DFT results

At the HISS level, TiV2Ru in F-43m (at 3 GPa) shows a theoretical band gap of 0.00 eV.